First-principles data

crystal & case & theory & remark & segregation energy from the film's middle (negative if favorable) [eV per Al] \\
\hline
slab model of the monoclinic HfO2 (-111) surface (P21/c, free-standing, 6 cation layers) & 2×1 cell, bare, doped with 2 Al for Hf and 1 O vacancy per 87 Å² cell, dopants in the second cation layer & LDA on r2SCAN+rVV10 geometries & the same calculation in r2SCAN+rVV10 missed its lab check & -0.256 \\